Compound & Method & Remark & Mixing enthalpy with respect to P21/c As₂O₃ and P21/c Sb₂O₃ [meV atom⁻¹] \\
\hline
stibioclaudetite (SbAsO₃) & rSCAN & doubtful: it includes the strain energy of another functional's geometry & -19.14 \\